Compound & Method & Remark & d(ad–Ti), shortest, most stable site [Å] & Perpendicular height over the clean surface's highest atom, in the most favorable site [Å] & Bader partial charge at the energetically preferred site [e] & Magnitude of the adatom's Hirshfeld magnetic moment (spin only) at the lowest-energy site [μB] \\
\hline
single Cu adatom on 1 ML pseudomorphic Ti/Ta(110) & DFT (PBEsol) & the added element's arrangement is assumed & 2.52 & 1.78 & -0.73 & 0.06 \\
Rh self-adatom on Rh(111) with 25 at.% Ti in the outermost layer & DFT (PBEsol) & the added element's arrangement is assumed & 2.21 & 1.80 & -0.28 & 0.00 \\
a single Si adatom on bare TiN(111), ending in Ti & rev-vdW-DF2 & the program warned about an electronic state & 2.52 & 1.87 & -1.02 & 0.01 \\